the C40 VSi2(0001) / 7 F atoms per nm² / C40 VSi2(0001) junction, listed from the bottom up, close-packed rows parallel by r²SCAN (remark: an idealized interface; a lower structure may exist) → net Bader charge per unit area of the F -5.7 e/nm²
bcc-W(110)/F/bcc-W(110) with an interfacial F areal density of 7 nm⁻², bottom layer named first, in-plane close-packed directions parallel by r²SCAN (remark: an idealized interface) → net Bader charge per unit area of the F -5.3 e/nm²
fcc Ir(001) junction with an F areal density of 6.8 × 10¹⁸ m⁻² between the two Ir leads, bottom layer named first, in-plane close-packed directions parallel by r²SCAN (remark: an idealized interface; a lower structure may exist) → net Bader charge per unit area of the F -4.0 e/nm²
the bcc W(110) / 7 F atoms per nm² / fcc Cu(111) junction, listed from the bottom up, matched at 14:18 surface cells, strained by up to 1.3%, each crystal's close-packed rows turned from the last one's by 6° by r²SCAN (remark: an idealized interface; a lower structure may exist) → net Bader charge per unit area of the F -5.0 e/nm²
hcp Ru(0001) / 12.3 F atoms nm⁻² / hcp Ru(0001), bottom layer named first, in-plane close-packed directions parallel by r²SCAN (remark: an idealized interface) → net Bader charge per unit area of the F -8.2 e/nm²
CsCl-type RhAl(110)/8 F atoms per nm²/CsCl-type RhAl(110) junction, bottom layer named first, in-plane close-packed directions parallel by r²SCAN (remark: an idealized interface; a lower structure may exist) → net Bader charge per unit area of the F -7.6 e/nm²